First-principles data

When CuAu-ordered In0.5Ga0.5Sb in P-4m2, #115 (+2% (001) biaxial strain) is calculated with PBEsol, the cell volume per atom is 32.1 A^3/atom. When VLi2Se2 in Fmm2, #42 (+2% (001) biaxial strain) is calculated with PET-OMat-S (machine-learned potential), the elastic strain energy is 3.094 meV per atom and the mean in-plane stress (negative in compression) is 1.190 GPa. We ran PBE on a sheet of Hf3ZrSe7Te (+1.2% biaxial strain in its plane) (remark: doubtful: the gap is so narrow that the bands may be crossed or inverted) and found that its calculated lowest direct band-gap energy E_dir is 0.164 eV. When MgCd2ZnTe4 in Cm (+3% shear strain between [100] and [010]) is calculated with HSE06@PBE, the calculated band gap is 1.81 eV.